DFT results

tetragonal PtS, -1% strain applied along the [100] axis | WC (remark: without LO-TO splitting) | highest phonon wavenumber at q = 0 (without LO–TO splitting) 473 cm⁻¹
HgAlSBr in Cm | mTASK | directional harmonic mean hole mass ⟨1/mh*⟩⁻¹ 0.987 m0
In2Si2O7 in C2/m | PET-MAD-S 1.6 (machine-learned potential) | wavenumber of the lowest-lying optical phonon at the Brillouin zone centre (negative if imaginary) 107.1 cm⁻¹
In3GaP2Sb2 in R3m | GGA-PBEsol | c33 107.1 GPa | c44 23.47 GPa | VRH Poisson's ratio 0.289 | empirical-model Hv 4.061 GPa | isotropic aggregate VP 4.146 km s⁻¹ | transverse sound velocity vt of the polycrystalline aggregate 2.258 km s⁻¹
ScNbC2 (scandium niobium carbide) in R-3m, with the lattice vectors of TiNbC2 | PBEsol+DMFT | maximum PM-phase persistent d-shell moment 0.035 Bohr magnetons | maximum instantaneous local moment of a d shell 1.626 Bohr magnetons | mass enhancement factor 1.012
intermetallic MnIr2 in Cmmm, +3.6% strain applied along the [010] axis | GGA-PBEsol (remark: without LO-TO splitting) | highest phonon wavenumber at q = 0 (without LO–TO splitting) 249 cm⁻¹
Ag4Au2TaNbSe8 in P-4m2 | PET-MAD-S 1.6 (machine-learned potential) | compression modulus 25 GPa
ordered Ba0.8Sr0.2Te in I4/mmm | r²SCAN | directional harmonic mean hole mass ⟨1/mh*⟩⁻¹ 0.425 m0
Mn2OSe in I-42d | r²SCAN (remark: not the ground state; doubtful: the gap is so narrow that the bands may be inverted) | directional harmonic mean hole mass ⟨1/mh*⟩⁻¹ 0.196 m0
intermetallic TaV3Pt4Al4 in P-43m | GGA-PBEsol | enthalpy of formation -0.54 eV per atom
intermetallic TiFeIrZn in F-43m | MACE-MPA-0 (machine-learned potential) (remark: without LO-TO splitting) | highest phonon wavenumber at q = 0 (without LO–TO splitting) 217 cm⁻¹
ordered In0.25Ga0.75Sb in Cm | HISS | calculated Eg^dir 0.784 eV | directional harmonic mean hole mass ⟨1/mh*⟩⁻¹ 0.105 m0; vs measured: In0.25Ga0.75Sb (alloy, F-43m): band gap 0.5 eV (polycrystal, 300 K, electrical and optical)
orthorhombic GdScO3, uniaxial [100] strain of +3%, laterally clamped | GGA-PBEsol | net magnetization 1.40 μB per atom
KCaScF6 (potassium calcium scandium fluoride) in P-6 | MVS (remark: doubtful) | directional harmonic mean hole mass ⟨1/mh*⟩⁻¹ 5.779 m0
Ti3Pt in Pm-3n, +1.5% shear strain between [001] and [110] | LDA | density of states within about 0.2 eV of the Fermi energy 1.275 states/eV per atom
Rb2WOCl5 in I4mm, -0.75% strain applied along the [001] axis | GGA-PBEsol (remark: without LO-TO splitting) | highest phonon wavenumber at q = 0 (without LO–TO splitting) 950 cm⁻¹